## initially bare NbN(100), after replacing 1.3 N per nm² by 3 Cl each, removal of one surface atom as NbCl(g), 0.78 nm² cell
RPBE//r2SCAN+rVV10 results
remark: not checked against measurements; an upper bound
energy cost of removal at the easiest site found, with any ligands abstracted from the surface: 6.66 eV

## In2O3(111) (bixbyite, Ia-3, fluorinated surface, 3.4 F/nm²), reaction In* + 3 F* + 2 Htfac(g) → In vacancy + InF(tfac)2(g) + 2 HF(g) (tfac = trifluoroacetylacetonate) at a top In atom (originally bonded to 3 O and 3 F), surface unit cell of 1.78 nm²
ωB97M-V//r2SCAN+rVV10 results
remark: r2SCAN+rVV10 missed its lab check on which materials etch
overall ΔE per removed atom: 5.28 eV

## perovskite SrZrO3 with 2 substitutional Er_Zr and 1 V_O in 8 formula units, min-energy config. found, stress = 0, SG Pm, axes a_pc ≤ b_pc ≤ c_pc
r2SCAN+rVV10 results
remark: not checked against measurements
cell length a: 4.106 Å
lattice parameter b: 4.131 Å
c-axis lattice constant: 4.140 Å
V per formula unit: 70.23 Å^3
avg. ∠M–X–M (X = anion linking MX₆ octahedra): 154.1 degrees
largest absolute difference between a cell angle and 90°: 0.6 degrees

## anatase TiO2 with 4 Ti replaced by V and 1 Ti vacancy per 16 f.u., space group C2, lowest-energy configuration sampled, fully relaxed at zero pressure, a ≤ b in the parent anatase frame, single domain, strain held fixed, 0 K
LDA results
remark: the same calculation in r2SCAN+rVV10 missed its lab check; the cell is polar, so this may be a frozen ferroelectric's response
b-axis relative permittivity between −1 and +1 MV/cm: 66.2
P_ind along b (E = 1 MV/cm, stiffer sense): 5.52 μC/cm²
b-axis energy storage density (ESD) at 1 MV/cm in the stiffer sense: 2.51 J/cm³
P_ind along b at 1 MV/cm (softer field polarity): 6.02 μC/cm²
charged energy density for a b-axis field of 1 MV/cm with the dielectrically softer polarity: 2.69 J/cm³